{"formula": "unsupported 6-cation-layer HfO₂ (100) slab cleaved from the antipolar Pbca phase", "case": "indexed on a 10.0 × 5.2 × 5.0 Å cell, with 2 × (O replaced by NH) on each face per 26 Å² cell", "xc": "r2SCAN+rVV10", "remark": "not checked against measurements", "change from the bulk in the spacing between cation layers 1 and 2 (counted from the surface, mean of both faces) [%]": -5.7, "change from the bulk in the spacing between cation layers 2 and 3 (counted from the surface, mean of both faces) [%]": -0.3, "change from the bulk in the spacing between cation layers 3 and 4 (counted from the surface, mean of both faces) [%]": -0.2}
{"formula": "a free-standing (001) film of 6 cation layers cut from polar orthorhombic (Pca21) Hf0.5Zr0.5O2", "case": "polar axis c, Hf and Zr in alternate planes, 1×2 cell, with 3 × (F⁻ added on the positive face and O replaced by F on the negative face) per 53 Å² cell", "xc": "r2SCAN+rVV10", "remark": "not checked against measurements; it may have no barrier to the lower form; only metastable", "change from the bulk in the spacing between cation layers 1 and 2 (counted from the polarization's positive face) [%]": -0.2, "change from the bulk in the spacing between cation layers 2 and 3 (counted from the polarization's positive face) [%]": 0.0, "change from the bulk in the spacing between cation layers 3 and 4 (counted from the polarization's positive face) [%]": 0.3, "change from the bulk in the spacing between cation layers 4 and 5 (counted from the polarization's positive face) [%]": 0.5, "change from the bulk in the spacing between cation layers 5 and 6 (counted from the polarization's positive face) [%]": 0.5}